At the ωB97M-V//ωB97X-D3(BJ) level, dissociative attachment (e + FeF → Fe + F⁻, gas phase) (remark: not checked against measurements; a ground state's spin is unsure) shows a thermochemical threshold at 0 K of 1.16 eV.

According to PBE0-D3(BJ)//ωB97X-D3(BJ), the gas-phase dissociative electron attachment e⁻ + SnH3(SMe) → SnH2(SMe) + H⁻ (remark: not checked against measurements) has a thermochemical threshold at 0 K of 2.37 eV.

According to ωB97M-V//ωB97X-D3(BJ), the electron-induced dipolar dissociation of gaseous Ba(OH)₂ into Ba(OH)⁺ and OH⁻ (remark: not checked against measurements) has a thermochemical threshold at 0 K of 7.26 eV.

At the r2SCAN-D4//ωB97X-D3(BJ) level, dissociative attachment (e + HI → I + H⁻, gas phase) (remark: not checked against measurements) shows a thermochemical threshold at 0 K of 2.30 eV.

At the ωB97M-V//ωB97X-D3(BJ) level, the gas-phase DEA channel Rh(SiH₃)(CO) + e⁻ → Rh(CO) + SiH₃⁻ (remark: not checked against measurements; unsure, as CCSD(T) disagrees) shows a thermochemical threshold at 0 K of 1.25 eV.

At the B2GP-PLYP-D3(BJ)//ωB97X-D3(BJ) level, the gas-phase dissociative ionization e⁻ + InPhCl2 → InCl2 + Ph⁺ + 2 e⁻ (remark: not checked against measurements) shows a thermochemical threshold at 0 K of 11.34 eV.

According to B2GP-PLYP-D3(BJ)//ωB97X-D3(BJ), the gas-phase dissociative ionization e⁻ + SiO(OH) → Si(OH) + O⁺ + 2 e⁻ (remark: not checked against measurements) has a thermochemical threshold at 0 K of 19.33 eV.

According to r2SCAN-D4//ωB97X-D3(BJ), the gas-phase electron-impact dissociative ionization e + SiHF → SiF⁺ + H + 2e (remark: not checked against measurements) has a thermochemical threshold at 0 K of 10.58 eV.

According to ωB97M-V//ωB97X-D3(BJ), the gas-phase dissociative electron attachment e⁻ + GeCl(OEt) → GeCl⁻ + OEt (remark: not checked against measurements; a structure keeps a stray imaginary mode) has a thermochemical threshold at 0 K of 2.64 eV.

According to B2GP-PLYP-D3(BJ)//ωB97X-D3(BJ), the gas-phase dissociative electron attachment e⁻ + ZrMeCl → ZrMe⁻ + Cl (remark: not checked against measurements; a ground state's spin is unsure; spin-contaminated) has a thermochemical threshold at 0 K of 4.65 eV.

At the PBE0-D3(BJ)//ωB97X-D3(BJ) level, the gas-phase electron-impact dissociative ionization e + WBr₆ → WBr₅⁺ + Br + 2e (remark: not checked against measurements) shows a thermochemical threshold at 0 K of 9.67 eV.

According to B2GP-PLYP-D3(BJ)//ωB97X-D3(BJ), the gas-phase dissociative electron attachment e⁻ + MoCl2(PMe3)2 → MoCl(PMe3)2⁻ + Cl (remark: not checked against measurements; a ground state's spin is unsure) has a thermochemical threshold at 0 K of 3.79 eV.

At the CCSD(T)//ωB97X-D3(BJ) level, the gas-phase dissociative electron attachment e⁻ + dmamp → CH2NMe2⁻ + Me2CO (parent molecule: 1-dimethylamino-2-methyl-2-propoxyl radical) (remark: not checked against measurements) shows a thermochemical threshold at 0 K of -0.06 eV.

According to ωB97M-V//ωB97X-D3(BJ), the gas-phase electron-impact dissociative ionization e + BiBr₂ → BiBr⁺ + Br + 2e (remark: not checked against measurements) has a thermochemical threshold at 0 K of 10.23 eV.

At the r2SCAN-D4//ωB97X-D3(BJ) level, the reaction Si₂H₃(g) + e⁻ → SiH₂⁻(g) + SiH⁺(g) + e⁻ (parent molecule: disilenyl radical) (remark: not checked against measurements) shows a thermochemical threshold at 0 K of 9.62 eV.

At the B2GP-PLYP-D3(BJ)//ωB97X-D3(BJ) level, the gas-phase ion-pair formation e⁻ + FeF(CO)3 → FeF(CO)2⁻ + CO⁺ + e⁻ (remark: not checked against measurements; a ground state's spin is unsure; spin-contaminated) shows a thermochemical threshold at 0 K of 13.33 eV.